[HSE06 at r²SCAN's lattice] cubic Y2O3 in Ia-3, no. 206, silicon-for-yttrium substitution paired with an oxygen vacancy defect (Si_Y–v_O), charge state -1, C1 symmetry: mean Si–O distance (defect Si to 2 O neighbours) = 1.723 Å
[RPBE at r²SCAN's lattice] hexagonal La2O3 in P-3m1, no. 164, aluminum-for-lanthanum substitution paired with a silicon-for-lanthanum substitution (Al_La–Si_La), charge state -1, C1 symmetry (remark: the structure may be metastable in r2SCAN): mean Si–O distance (defect Si to 2 O neighbours) = 1.732 Å, mean Al–O distance (defect Al to 4 O neighbours) = 1.808 Å